DFT results

crystal	case	functional	remark	solute binding energy at the most stable site relative to a substitutional site in bulk Cu, negative if bound [eV]
aluminum at the Σ19 (331)[1-10] symmetric tilt grain boundary in face-centered cubic copper	solute concentration at the boundary of 1 atom/1.11 nm²	DFT-PBEsol	the same calculation in r2SCAN missed its lab check	-0.14